First-principles data

[AM05] In2Pt3W in P4/mmm, No. 123, with the lattice vectors of WNi3In2: density of states within about 0.2 eV of the Fermi energy = 0.528 states/eV per atom
[MACE-MPA-0 (machine-learned potential)] TaNiSi in F-43m, -2% biaxial strain in the (001) plane: softest optical mode frequency at q = 0 (negative if unstable) = 190.5 cm⁻¹
[HSE] hexagonal diamond silicon in P63/mmc, No. 194, uniaxial [0001] strain of +1%, laterally clamped: calculated smallest valence-to-conduction band gap at the same k-point = 1.796 eV; vs observed: unstrained Si (phase not stated): smallest direct gap = 3.4 eV (4.2 K, at the Γ point)
[HSE] CoIrGe2 in Pmn21, +1% uniaxial strain along [010] (remark: doubtful: it relaxed to a cell whose proportions differ from the given one's by over 8%; without LO-TO splitting): highest phonon wavenumber at q = 0 (without LO–TO splitting) = 320 cm⁻¹
[HSE] Ca2MgS3 in Immm, No. 71: calculated smallest valence-to-conduction band gap at the same k-point = 4.266 eV
[r2SCAN+D3(BJ)] In2SeTe in Cm, No. 8, +1% axial strain in the [010] direction: softest optical mode frequency at q = 0 (negative if unstable) = 58.51 cm⁻¹
[r²SCAN] RbRhS2 in R-3m, No. 166: electron effective mass m* = 0.40 mₑ
[HSEsol] Pt2RhZn in Cmmm, No. 65: atomic volume = 13.9 Å³ per atom
[HSE] InNbO4 (indium niobate) in P21212, No. 18: calculated electronic band gap = 3.76 eV
[LAK] MgCd5Se6 in R3: calculated smallest valence-to-conduction band gap at the same k-point = 1.766 eV
[PET-OMat-S+D3(BJ) (machine-learned potential)] BeNaSb in P4/nmm, No. 129 (remark: without LO-TO splitting): highest phonon wavenumber at q = 0 (without LO–TO splitting) = 472 cm⁻¹
[GGA-PBEsol] Ge2LaTiZn in I-4m2, No. 119: polycrystalline transverse sound velocity = 2.769 km s⁻¹, Debye temperature derived from elastic moduli = 340.1 K
[r2SCAN+rVV10] MnO4Pt in P-1, No. 2: atomic volume = 11.0 Å³ per atom
[rev-vdW-DF2] HgPb2I4 in C2/m: electron effective mass m* = 0.34 mₑ
[GGA-PBEsol] CdMgSSe in R3m, No. 160: softest optical mode frequency at q = 0 (negative if unstable) = 30.74 cm⁻¹
[r²SCAN] K2Te (potassium telluride) in Fm-3m, No. 225, +1.5% axial strain in the [001] direction: softest optical mode frequency at q = 0 (negative if unstable) = 105.2 cm⁻¹
[GGA-PBEsol] CHfN2Ti2 in Imm2, No. 44: atomic volume = 10.3 Å³ per atom
[B3PW91] Ga4AsP3 in I-42m: atomic volume = 21.0 Å³ per atom
[optB88-vdW] LiSbSr in P-6m2, No. 187 (remark: without LO-TO splitting): highest phonon wavenumber at q = 0 (without LO–TO splitting) = 380 cm⁻¹
[TPSS] ScAlO3 (scandium aluminate) in P21/m, No. 11: calculated electronic band gap = 5.09 eV
[LDA] BGaTi in P-6m2, No. 187, +0.5% equibiaxial strain in (0001): atomic volume = 11.7 Å³ per atom
[LDA] MgSiZr in P-6m2, No. 187: formation enthalpy = -0.29 eV atom⁻¹
[HSE] Co3NiAl4 in Im-3m (remark: doubtful): softest optical mode frequency at q = 0 (negative if unstable) = 171.7 cm⁻¹
[GGA-PBEsol] S2Se3TeZn6 in P1, No. 1, +0.75% axial strain in the [001] direction: atomic volume = 22.1 Å³ per atom
[LDA] KNaO4Se in I-4, No. 82 (remark: doubtful: it includes the strain energy of another functional's geometry): formation enthalpy = -1.54 eV atom⁻¹
[HSE] BeCdSSe in Pmc21, No. 26: calculated electronic band gap = 2.99 eV
[r²SCAN] Mg2Rh4SiZn in P4/mmm, No. 123: atomic volume = 13.5 Å³ per atom
[r2SCANh] SnS2 (tin(IV) sulfide) in R-3m, No. 166: calculated electronic band gap = 1.96 eV; vs observed: SnS2 (P-3m1): band gap = 2.28 eV (single crystal, p-type, halogen-free vapor transport, 5% excess sulfur)
[LDA] AlCu2InSe4 in I-4, No. 82: atomic volume = 21.9 Å³ per atom
[r²SCAN] Fe4HfSi3 in P4/mmm, -2% biaxial strain in the (001) plane: energy difference ΔE with respect to the unstrained lattice = 14.22 meV atom⁻¹, ⟨σ_∥⟩ (tension positive) = -10.16 GPa
[PET-OMat-S (machine-learned potential)] As4CaIn2Sr2 in C2/m, No. 12: max. Γ phonon freq. (computed cell) = 212.8 cm⁻¹
[GGA-PBEsol] Li5NaPo2Te in Imm2, No. 44: polycrystalline longitudinal elastic wave velocity v_l = 3.095 km s⁻¹, polycrystalline transverse sound velocity = 1.783 km s⁻¹, Debye temperature derived from elastic moduli = 200.6 K